{"compound": "rock-salt MgSe", "space_group": "Fm-3m", "method": "DFT (PBE)", "ΔEf [eV atom⁻¹]": -1.24, "experiment": "formation enthalpy -272 kJ/mol (NaCl type (B1), 298 K)"}